At the a collision-limit estimate on r²SCAN-D4//PBE0-D3(BJ) with Lindemann falloff level, the gas-phase reaction CH3CH2CCH → CH3CHCCH + H (remark: not checked against measurements) shows a log10 of an upper bound on the rate constant in s⁻¹ (300 °C, in 100 Pa of N2) of -13.3.
At the r²SCAN+rVV10 level, ruthenocene (RuCp2) on the adsorbate-free Ti(0001) surface (molecular adsorbate, areal density 0.84 nm⁻²) (remark: partly dissociated, with a bond stretched by over 18%; may include a change of the slab's magnetic state; the slab's magnetism is unchecked; the slab's magnetism is probably much exaggerated; at best metastable, as a reacted form is lower in r2SCAN+rVV10) shows a work function change on adsorption of -0.87 eV and a magnitude of the adsorbate's Hirshfeld spin moment of 0.48 μB.
At the LDA level, a rutile (001) TiO2/SnO2 SL (7 and 1 cation planes in turn, stress-free, space group Pmna, the ideal rutile cell's axes a ≤ b, single domain at 0 K and fixed strain) (remark: the same calculation in r2SCAN+rVV10 missed its lab check; undoped rutile TiO2 comes out much too soft) shows a mean static permittivity of 213, a static permittivity normal to the layers of 197, a static permittivity along a of 221, a static permittivity along b of 221 and a static permittivity along c of 197.
According to scalar-relativistic r²SCAN, a two-atom system of uncharged Ne and Cs in free space (best candidate found for the electronic ground state) (remark: the basis may hold a barely bound electron too tightly) has a highest occupied orbital energy (0.35 Å apart) of -0.59 eV.